Computed values

Formula & Space group & Case & Functional & Remark & Result \\
\hline
Ga6PSb5 & Pm & Si substituting for Ga (site 2 of 6), 1 in 12 & DFT-HSE06 & - & mean density of states in a window of roughly ±0.4 eV centred on E$_F$ 0.063 states/eV per atom \\
MgCu4Bi & F-43m & - & BLYP & doubtful & mean density of states in a window of roughly ±0.4 eV centred on E$_F$ 0.329 states/eV per atom \\
triclinic Co$_4$FePtNi$_{12}$ & P$\bar{1}$ & - & DFT-PBEsol & - & mean density of states in a window of roughly ±0.4 eV centred on E$_F$ 1.218 states/eV per atom; DOS spin polarization near E$_F$ -63.37 %; largest single-site spin moment (m$_{max}$) 2.723 μB; mixing enthalpy with respect to C2/m Co$_2$FeNi$_6$ and C2/m Co$_2$PtNi$_6$ 2.798 meV atom⁻¹ \\
Ni6Cu4Sn3Bi & Cm & Sb substituting for Sn (8-fold site), 1 in 9 & DFT-PBEsol & - & mean density of states in a window of roughly ±0.4 eV centred on E$_F$ 0.551 states/eV per atom \\
TiNiSi & P-62m & Ge substituting for Si (next to 3 Ni and 6 Ti), 1 in 9 & BEEF-vdW & - & mean density of states in a window of roughly ±0.4 eV centred on E$_F$ 0.704 states/eV per atom \\
tetragonal CaLa$_2$CBi & P4/mmm & $\mathrm{B_{C}}$ center, with 25% boron & r2SCAN+SOC & - & mean density of states in a window of roughly ±0.4 eV centred on E$_F$ 0.507 states/eV per atom \\
rhombohedral Pd$_4$GaAl$_3$ & R3 & $\mathrm{Pd_{Ga}}$ (q = 0) center, supercell of 32 atoms & vdW-DF3-opt2 & - & mean density of states in a window of roughly ±0.4 eV centred on E$_F$ 0.361 states/eV per atom \\
cubic RhPdCuAl & F$\bar{4}$3m & $\mathrm{Al_{Rh}}$ (q = 0) center, supercell of 32 atoms & N12 & - & mean density of states in a window of roughly ±0.4 eV centred on E$_F$ 0.310 states/eV per atom \\
orthorhombic SrRh$_5$P$_2$ & Immm & - & DFT-HSE06 & - & mean density of states in a window of roughly ±0.4 eV centred on E$_F$ 0.322 states/eV per atom \\
Hf2FeCu & Fm-3m & neutral Hf-on-Fe antisite, 32-atom cell & DFT-PBEsol & - & mean density of states in a window of roughly ±0.4 eV centred on E$_F$ 0.820 states/eV per atom; DOS spin polarization near E$_F$ 6.09 %; net magnetic moment of the simulation cell (spin only) 2.684 μB; largest single-site spin moment (m$_{max}$) 0.489 μB \\
trigonal Nb$_2$WSi$_3$C$_6$ & P3m1 & $\mathrm{Ge_{C}}$ center (site 1 of 6), on 1 of 24 sublattice sites & DFT-PBEsol & - & mean density of states in a window of roughly ±0.4 eV centred on E$_F$ 0.286 states/eV per atom \\
tetragonal Pt$_4$InP & P4/mmm & - & TM & - & mean density of states in a window of roughly ±0.4 eV centred on E$_F$ 0.328 states/eV per atom \\
monoclinic Zr$_6$MoAg & C2/m & $\mathrm{W_{Mo}}$ center, on 1 of 4 sublattice sites & DFT-PBEsol & - & mean density of states in a window of roughly ±0.4 eV centred on E$_F$ 1.052 states/eV per atom \\
orthorhombic Pd$_{14}$ZnAs & Amm2 & $\mathrm{V_{Pd}}$ (q = 0) center (site 5 of 7), supercell of 32 atoms & DFT-r2SCAN & - & mean density of states in a window of roughly ±0.4 eV centred on E$_F$ 1.023 states/eV per atom \\
monoclinic Ag$_3$F$_8$ & P2$_1$/c & - & N12 & - & mean density of states in a window of roughly ±0.4 eV centred on E$_F$ 0.377 states/eV per atom \\
Ga2GeBi & I-42d & - & HISS & - & mean density of states in a window of roughly ±0.4 eV centred on E$_F$ 0.429 states/eV per atom \\
monoclinic Ag$_5$Cu$_3$ & Cm & $\mathrm{V_{Cu}}$ (q = 0) center (next to 8 Ag and 4 Cu), supercell of 32 atoms & r2SCAN+rVV10 & - & mean density of states in a window of roughly ±0.4 eV centred on E$_F$ 0.272 states/eV per atom \\
tetragonal Ti$_2$RhPtCu$_2$Al$_2$ & P$\bar{4}$m2 & $\mathrm{V_{Cu}}$ (q = 0) center (site 2 of 2), supercell of 32 atoms & DFT-HSE06 & - & mean density of states in a window of roughly ±0.4 eV centred on E$_F$ 0.486 states/eV per atom \\
beta-Cr$_2$N & - & $\mathrm{W_{Cr}}$ center, on 1 of 18 sublattice sites & vdW-DF-cx & - & mean density of states in a window of roughly ±0.4 eV centred on E$_F$ 1.032 states/eV per atom \\
trigonal WMoCrC$_3$ & P3m1 & $\mathrm{V_{Mo}}$ (q = 0) center, supercell of 24 atoms & HISS+SOC & doubtful: the average over energy may be far from the value at the Fermi level itself, and can even change the other way & mean density of states in a window of roughly ±0.4 eV centred on E$_F$ 0.180 states/eV per atom \\
tetragonal RhPdGa & I4mm & $\mathrm{Rh_{Ga}}$ (q = 0) center, supercell of 27 atoms & DFT-r2SCAN & - & mean density of states in a window of roughly ±0.4 eV centred on E$_F$ 0.738 states/eV per atom \\
cubic Ti$_6$PdSb & Pm$\bar{3}$ & - & DFT-HSE06 & - & mean density of states in a window of roughly ±0.4 eV centred on E$_F$ 0.695 states/eV per atom \\
orthorhombic NbCoSi & Pnma & - & TM & - & mean density of states in a window of roughly ±0.4 eV centred on E$_F$ 0.509 states/eV per atom \\
tetragonal Ta$_4$AlGe & P4/mcc & - & HISS & - & mean density of states in a window of roughly ±0.4 eV centred on E$_F$ 0.403 states/eV per atom \\